According to r2SCAN+rVV10, the (111) facet of cubic Ni₆In₂C (nickel indium carbide) in Fm3̄m, No. 225 (film thickness 8.6 Å) has a D(E) averaged from about 0.2 eV below to about 0.2 eV above EF of 0.530 states/eV per atom. According to HSE03, a (0001)-oriented slab of Co-Cu compound CoCu₄ (roughly 10 Å in thickness, a {111} face of the cubic parent, outermost copper substituted with silver) has a D(E) averaged from about 0.2 eV below to about 0.2 eV above EF of 0.262 states/eV per atom, a spin polarisation of the electronic states near the Fermi level of -4.56 % and a largest local magnetic moment (spin contribution) of 2.111 Bohr magnetons. At the PBEsol level, the (010) facet of monoclinic In₃Se₂S₂ in C2/m, No. 12 (film thickness 9.6 Å) shows a D(E) averaged from about 0.2 eV below to about 0.2 eV above EF of 0.160 states/eV per atom. According to optB88-vdW, a (110)-oriented slab of Mg-Ru-Ga compound MgRuGa (thickness ≈ 14 Å, Al substituted for the outermost Ga) has a D(E) averaged from about 0.2 eV below to about 0.2 eV above EF of 0.529 states/eV per atom. At the HISS level, the (101̄0) facet of hexagonal Sc₃Zn₄Si₂ (scandium zinc silicide) in P6̄2m, No. 189 (film thickness 16.7 Å) shows a D(E) averaged from about 0.2 eV below to about 0.2 eV above EF of 0.253 states/eV per atom. At the r2SCAN+SOC level, the (101̄1) facet of rhombohedral Au-Ag-Zn compound Au₂AgZn₄ in R3̄m, No. 166 (film thickness 7.4 Å) shows a D(E) averaged from about 0.2 eV below to about 0.2 eV above EF of 0.303 states/eV per atom. At the HSE06 level, the (110) surface of Zr2Co3Si4 in Cmce (7.2 Å film) shows a D(E) averaged from about 0.2 eV below to about 0.2 eV above EF of 0.397 states/eV per atom. According to HSE06, the (0001) surface of Au2Ag3 in R-3m (11.8 Å film) has a D(E) averaged from about 0.2 eV below to about 0.2 eV above EF of 0.241 states/eV per atom. At the r2SCAN level, the (110) surface of Hf2CrRh in P4/mmm (6.8 Å film) shows a D(E) averaged from about 0.2 eV below to about 0.2 eV above EF of 0.731 states/eV per atom, a spin polarisation of the electronic states near the Fermi level of -29.74 % and a largest local magnetic moment (spin contribution) of 3.471 Bohr magnetons. At the PBEsol level, the (110) facet of tetragonal ordered Ta₀.₆₂₅Nb₀.₃₇₅ in P4/mmm, No. 123 (film thickness 9.3 Å) (remark: doubtful) shows a D(E) averaged from about 0.2 eV below to about 0.2 eV above EF of 1.182 states/eV per atom. At the PBEsol level, orthorhombic Sc-Ni-Zn compound Sc₃NiZn₂ in Cmmm, No. 65 shows a D(E) averaged from about 0.2 eV below to about 0.2 eV above EF of 0.717 states/eV per atom, a shear modulus (VRH average) of 43.77 GPa, a Hill-averaged Young's modulus of 113.5 GPa, a VRH Poisson's ratio of 0.297, a vL (polycrystal) of 5.356 km s⁻¹ and a polycrystalline transverse sound velocity of 2.880 km s⁻¹. At the HSE12s level, a (0001) film of TaRh3 (about 11 Å thick, with Co for the outermost Rh) shows a D(E) averaged from about 0.2 eV below to about 0.2 eV above EF of 0.211 states/eV per atom, a spin polarisation of the electronic states near the Fermi level of -44.29 % and a largest local magnetic moment (spin contribution) of 2.352 Bohr magnetons. At the HSE03 level, the (001) facet of tetragonal Au-Al compound AuAl₈ in I4/mmm, No. 139 (film thickness 8.0 Å) shows a D(E) averaged from about 0.2 eV below to about 0.2 eV above EF of 0.399 states/eV per atom. According to HSE06, tetragonal Y-Sc-Pd compound YScPd₂ in P4/mmm, No. 123 has a D(E) averaged from about 0.2 eV below to about 0.2 eV above EF of 0.441 states/eV per atom and a mean Fermi velocity ⟨vF⟩ of 8.280 10⁵ m/s. According to LDA, a (001)-oriented slab of Ni₅GeAs₂ (slab thickness of about 11 Å, indexed in the ordered cell, As atoms nearest the surface replaced with P) has a D(E) averaged from about 0.2 eV below to about 0.2 eV above EF of 0.588 states/eV per atom. At the LDA level, the (110) facet of tetragonal Nb-Mo-Zn compound Nb₂MoZn in P4/mmm, No. 123 (film thickness 11.5 Å) shows a D(E) averaged from about 0.2 eV below to about 0.2 eV above EF of 0.780 states/eV per atom.